We ran r2SCAN on Ca3Cu2Al7 (R-3m) and found that its unscreened plasma energy of free electrons is 4.72 eV, its least unscreened plasma energy over polarisations is 3.55 eV, its lowest plasmon is 13.68 eV, its plasmonic quality −ε1/ε2 at 633 nm is 0.32, its sunlight absorbed by an opaque piece is 35 % and its daylight through a 10 nm film is 21 %.
When MgPd6Si4 (P-6m2) is calculated with r2SCAN, the unscreened plasma energy of free electrons is 4.14 eV, the least unscreened plasma energy over polarisations is 3.99 eV, the lowest plasmon is 17.76 eV, the plasmonic quality −ε1/ε2 at 633 nm is 0.05, the sunlight absorbed by an opaque piece is 41 % and the daylight through a 10 nm film is 28 %.
We ran r2SCAN on L12 YPd3 (Pm-3m) and found that its unscreened plasma energy of free electrons is 4.73 eV, its lowest plasmon is 0.95 eV, its interband onset is 0.93 eV, its width of clear window above plasmon is 0.00 eV, its sunlight absorbed by an opaque piece is 51 % and its daylight through a 10 nm film is 21 %.
When AlZn3Zr12 (P4/mmm) is calculated with r2SCAN, the unscreened plasma energy of free electrons is 3.18 eV, the lowest plasmon is 16.15 eV, the plasmonic quality −ε1/ε2 at 633 nm is 0.20, the sunlight absorbed by an opaque piece is 37 %, the daylight through a 10 nm film is 22 % and the width of hyperbolic range is 0.00 eV.
When Sn4Ni2Y3 (C2/m) is calculated with r2SCAN, the unscreened plasma energy of free electrons is 2.60 eV, the least unscreened plasma energy over polarisations is 2.19 eV, the lowest plasmon is 13.83 eV, the sunlight absorbed by an opaque piece is 49 %, the daylight through a 10 nm film is 35 % and the width of hyperbolic range is 0.00 eV.
When Fe5V (P4/mmm) is calculated with r2SCAN, the unscreened plasma energy of free electrons is 4.49 eV, the least unscreened plasma energy over polarisations is 4.41 eV, the lowest plasmon is 7.13 eV, the plasmonic quality −ε1/ε2 at 633 nm is 0.00, the sunlight absorbed by an opaque piece is 40 % and the daylight through a 10 nm film is 21 %.
We ran r2SCAN on Hf2TiNi9 (P4/mmm) and found that its unscreened plasma energy of free electrons is 2.16 eV, its least unscreened plasma energy over polarisations is 1.74 eV, its lowest plasmon is 15.34 eV, its sunlight absorbed by an opaque piece is 39 %, its daylight through a 10 nm film is 10 % and its width of hyperbolic range is 0.00 eV.
When Ga12PdLa2 (P4/nbm) is calculated with r2SCAN, the unscreened plasma energy of free electrons is 3.81 eV, the least unscreened plasma energy over polarisations is 2.22 eV, the lowest plasmon is 13.87 eV, the sunlight absorbed by an opaque piece is 37 %, the daylight through a 10 nm film is 16 % and the width of hyperbolic range is 0.00 eV.
When Al5TaTi4 (P4/mmm) is calculated with r2SCAN, the unscreened plasma energy of free electrons is 4.63 eV, the least unscreened plasma energy over polarisations is 3.95 eV, the lowest plasmon is 17.36 eV, the plasmonic quality −ε1/ε2 at 633 nm is 0.01, the sunlight absorbed by an opaque piece is 42 % and the daylight through a 10 nm film is 27 %.
When MnNi2Cu (P4/mmm) is calculated with r2SCAN, the unscreened plasma energy of free electrons is 5.56 eV, the least unscreened plasma energy over polarisations is 5.38 eV, the lowest plasmon is 11.27 eV, the plasmonic quality −ε1/ε2 at 633 nm is 0.23, the sunlight absorbed by an opaque piece is 38 % and the daylight through a 10 nm film is 18 %.
We ran r2SCAN on PtCo3Sc2 (R-3m) and found that its unscreened plasma energy of free electrons is 3.31 eV, its least unscreened plasma energy over polarisations is 3.02 eV, its lowest plasmon is 11.53 eV, its plasmonic quality −ε1/ε2 at 633 nm is 0.25, its sunlight absorbed by an opaque piece is 39 % and its daylight through a 10 nm film is 21 %.
We ran r2SCAN on Ba2MgIr4Si4 (Cmcm) and found that its unscreened plasma energy of free electrons is 2.22 eV, its least unscreened plasma energy over polarisations is 1.01 eV, its lowest plasmon is 14.33 eV, its sunlight absorbed by an opaque piece is 54 %, its daylight through a 10 nm film is 33 % and its width of hyperbolic range is 0.00 eV.
When InMgSr3 (Cmcm) is calculated with r2SCAN, the unscreened plasma energy of free electrons is 2.44 eV, the least unscreened plasma energy over polarisations is 2.35 eV, the lowest plasmon is 9.38 eV, the plasmonic quality −ε1/ε2 at 633 nm is 0.79, the sunlight absorbed by an opaque piece is 37 % and the daylight through a 10 nm film is 44 %.
When W4NbSc (F-43m) is calculated with r2SCAN, the unscreened plasma energy of free electrons is 4.51 eV, the lowest plasmon is 20.74 eV, the sunlight absorbed by an opaque piece is 41 %, the daylight through a 10 nm film is 12 % and the mean interband ε2 from 800 to 2500 nm is 28.
We ran r2SCAN on Cu2Pd8Zr (C2/m) and found that its unscreened plasma energy of free electrons is 3.42 eV, its least unscreened plasma energy over polarisations is 3.22 eV, its lowest plasmon is 8.55 eV, its plasmonic quality −ε1/ε2 at 633 nm is 0.35, its sunlight absorbed by an opaque piece is 36 % and its daylight through a 10 nm film is 20 %.
When AlY3 (Immm) is calculated with r2SCAN, the unscreened plasma energy of free electrons is 3.03 eV, the least unscreened plasma energy over polarisations is 2.62 eV, the lowest plasmon is 12.74 eV, the sunlight absorbed by an opaque piece is 44 %, the daylight through a 10 nm film is 24 % and the width of hyperbolic range is 0.00 eV.